Simulation summary

* elemental silver (space group Fm-3m), free-standing [100] NW (diameter 1.06 nm), periodic cell of 21 atoms, current parallel to the wire, at 300 K: r2SCAN meta-GGA (remark: not checked against measurements) ballistic Landauer conductance at μ − E_F = -0.2 eV 9.32 G₀, ballistic Landauer conductance at μ − E_F = -0.1 eV 9.92 G₀, ballistic Landauer conductance at μ − E_F = +0.1 eV 8.40 G₀, ballistic Landauer conductance at μ − E_F = +0.2 eV 7.64 G₀
* clean ruthenium (0001) surface, reaction [C2H5S]* + HfCp(NMe2)3 → NMe2* + [C2H5S]Hf(C5H5)(NMe2)2 (HfCp(NMe2)3 = (cyclopentadienyl)tris(dimethylamido)hafnium) at a full inhibitor layer of diethyl sulfide (bound by Et2S → C2H5S* + C2H5*; 2.5 per nm²), 1.57 nm² periodic slab model: rev-vdW-DF2//r2SCAN+rVV10 (remark: not checked against measurements) ΔE‡ relative to the separated reactants 2.34 eV, activation energy from the adsorbed state 3.11 eV, energy change of reaction from isolated reactants to adsorbed products 1.33 eV, overall energy change of reaction from isolated reactants to isolated products 2.07 eV
* bilayer of α-In2Se3-type Ga2Se3 (fourfold side up) on α-In2Se3-type Ga2Se3 (fourfold side down) in AbBcA CaBbC stacking, stacking listed bottom to top, anions in uppercase: DFT-LDA (remark: not checked against measurements) energy relative to AbBcA BcAaB stacking 18.90 meV per unit cell, interlayer gap Δz between the interfacial atomic planes 3.057 angstrom, interlayer shear mode (SM) frequency for rigid layers 11.9 cm⁻¹, rigid-layer compressional mode frequency 23.6 cm⁻¹
* wurtzite AlN with 33.3% Mg and 16.7% V on the cation sublattice, relaxed lattice parameters and positions (zero stress), one Al24Mg16V8N48 SQS, no configurational averaging: r2SCAN+rVV10 cell volume per cation 22.40 Å³, c/a 1.561, internal parameter u averaged over the cell 0.3876
* Al4Ca (space group I4/mmm), Ca vacancy: DFT (PBEsol) (remark: the same calculation in r2SCAN missed its lab check on diffusion in compounds) effective formation energy at 300 °C and exact stoichiometry 0.62 eV
* baddeleyite-type hafnia, Ca dopant on a Hf site, lowest-energy configuration for each charge state: DD-r2SCAN (remark: not checked against measurements) lowest principal value of the elastic dipole tensor for q = -2, E_F = E_VBM (positive = expansive) 8.1 eV, intermediate principal component of the defect elastic dipole in charge state -2, Fermi energy at the valence-band maximum, positive for a defect that expands the host 10.1 eV, maximum eigenvalue of the elastic dipole tensor P_ij for q = -2 and E_F = E_VBM (positive = expansive) 19.0 eV
* the gas-phase dissociative ionization e⁻ + CMe2 → CMe + CH3⁺ + 2 e⁻: r2SCAN-D4//ωB97X-D3(BJ) (remark: not checked against measurements; a ground state's spin is unsure) thermochemical reaction threshold ΔE(0 K) 13.44 eV
* Mo3Al (space group Pm-3n), randomly distributed Mo vacancies, 3.1 defects per 100 lattice sites, i.e. 4% of the Mo sublattice: r2SCAN on PBEsol geometries g(E_F), electronic density of states per atom at the Fermi level 0.42 states/(eV atom)